Simulation summary

CaHfMg14 [P-6m2]
functional: DFT (r2SCAN)
Ca 3d partial density of states at the Fermi level per eV per Ca atom: 0.76
Hf 5d partial density of states at the Fermi level per eV per Hf atom: 2.18

C7H10NO6P [P-1]
functional: r²SCAN+rVV10
carbon 2p occupation number per atom: 2.7
occupied C 2p band center relative to the valence band maximum: -4.22 eV
hydrogen 1s occupation number per atom: 0.5
occupied H 1s band center relative to the valence band maximum: -6.10 eV
phosphorus 3p occupation number per atom: 1.1
occupied P 3p band center relative to the valence band maximum: -5.35 eV

Sc4Ir3Ga [P4/mmm]
functional: DFT (r2SCAN)
absorptive part of the interband relative permittivity at 0.5 eV: 48
absorptive part of the interband relative permittivity at 0.75 eV: 65
absorptive part of the interband relative permittivity at 1 eV: 50
absorptive part of the interband relative permittivity at 1.25 eV: 37
absorptive part of the interband relative permittivity at 1.5 eV: 21
absorptive part of the interband relative permittivity at 2 eV: 10

CsNpO4 [P4/mmm]
functional: DFT (r2SCAN)
me* in the ab plane: 8.8 m_0

ordered K0.4Li0.6I [C2/m]
functional: r²SCAN+rVV10
energy spacing of the two uppermost valence bands: 0.07 eV

F6MgTa [P-1]
functional: DFT (r2SCAN)
unsigned on-site spin magnetic moment (Ta, w/ SOC): 0.39 μB
total spin moment (SOC included): 0.97 μB per formula unit

NiPt2Sn4 [C2/m]
functional: DFT (r2SCAN)
remark: metallic, and in good metals electrons carry most of the heat
B/G: 2.95
longitudinal speed of sound: 3.65 km s⁻¹
shear sound velocity: 1.76 km s⁻¹
Debye-averaged speed of sound: 1.98 km s⁻¹
Debye temperature θD: 215 K
minimum lattice thermal conductivity: 0.53 W/(m K)

Ge2Ni9S2 [I-4m2]
functional: DFT (r2SCAN)
formation energy from the elements: -0.3 eV per atom

AgSc2Zr [Imm2]
functional: DFT (r2SCAN)
real permittivity ε′ at 633 nm: -2.4
imaginary part of the dielectric function at 633 nm: 21

MnTi2Te6 [C2/m]
functional: hybrid DFT (HSE06)
calculated Eg: 0.0 eV

HfP2 [Pnma]
functional: DFT (r2SCAN)
average interband contribution to Im(ε) in the 800–2500 nm range: 24

Ba3Gd2O7 [I4/mmm]
functional: DFT (r2SCAN)
reflectance (λ = 450 nm): 4 %
reflectance (λ = 550 nm): 21 %
reflectance (λ = 633 nm): 33 %
reflectance (λ = 650 nm): 34 %